Computed values

Pd13B2(03-4) slab (P-1)
functional: r²SCAN
surface formation energy: 1.75 J m-2

Pd4Pt4Bi(301) slab (I4/mmm)
functional: RPBE
H adsorption energy (RPBE): -0.55 eV
E_ads of CO (RPBE): -1.679 eV
difference in adsorption energy (H minus CO) calculated with the RPBE functional: 1.13 eV

Re4As6Se3 (R3m)
functional: r2SCAN+rVV10
formation energy: -0.25 eV/atom

ordered Hf0.5Zr0.5O2 (P-1)
functional: HSE06
theoretical smallest direct gap: 5.44 eV